When Ca2IrRhGa (C2) is calculated with r2SCAN+D3(BJ)-ATM, the density of states within about 0.4 eV of the Fermi energy is 0.421 states/eV per atom.
When lead on the niobium site (PbNb) (next to 3 C and 3 N) in Nb2MoCN2 (P3m1, #156) (1 in 8) is calculated with r2SCAN meta-GGA, the density of states within about 0.4 eV of the Fermi energy is 0.172 states/eV per atom.